crystal, space group, case, theory, net magnetic moment [μB/atom]
Ca₂IrNiO₆, #87, -, DFT-PBEsol, 0.2
LaCoP, #109, keeping the LaRhP lattice, optB88-vdW, 0.1